PET-MAD (a learned potential) predicts that a (10-12) grain boundary in Ru with C in hole 1 and S for its tight atom has a segregation energy per defect of -0.158 eV, a boundary energy of 0.444 J/m² and an excess volume of 1.33 Å. PET-MAD (a learned potential) gives the Cu Σ17(410) GB with interstitial C at site 2 and substitutional C at the large-volume site a segregation energy per defect of -0.975 eV, a boundary energy of -0.23 J/m² and an excess volume of 1.02 Å. r²SCAN (on a learned potential's structure, mesh ang: 32) predicts that Rh Σ27(115) with H_i at site 2 and P_Rh at the tight GB site has a segregation energy per defect of -0.392 eV. PET-MAD (a learned potential) gives the (11-24) ruthenium grain boundary containing a substitutional carbon impurity at its compact site a segregation energy per defect of -0.577 eV, a boundary energy of 1.41 J/m² and an excess volume of 0.362 Å.